DFT results

| formula | system | functional | remark | result |
|---|---|---|---|---|
| GaN (gallium nitride) | As-on-N substitution next to an interstitial H atom, Cs-symmetric defect, net charge +1 | PBEsol at r2SCAN's lattice | - | bond length H-N (at the defect, 72-site cell, one k-point) 1.051 Å |
| AlN (aluminum nitride) | Ga-on-Al substitution next to an interstitial H atom, Cs-symmetric defect, net charge +1 | RPBE at r2SCAN's lattice | the structure may be metastable in r2SCAN | bond length H-N (at the defect) 1.015 Å; distance H···N (to the nearest acceptor that the defect's H faces) 2.494 Å |